- rhombohedral ordered Ga0.5Al0.5BN2 [R3m, No. 160], biaxial ε_∥ = +1%, (0001) plane: r2SCAN50 calculated band gap 7.0 eV